{"formula": "InGaZnO₄ in a low-density amorphous state at 5.53 g/cm³", "case": "O atom (bonded to 2 In, 1 Ga and 1 Zn; 3.62 Å from the defect) at interstitial H (charge +1; as a hydroxyl; nearest metals Zn at 2.5 Å, Ga at 2.7 Å, In at 2.8 Å, Zn at 2.9 Å and Zn at 3.0 Å)", "xc": "r2SCAN", "remark": "such values missed their lab check; a learned potential made the glass", "quadrupole coupling C_Q of ¹⁷O [MHz]": 3.44, "field-gradient asymmetry η": 0.46}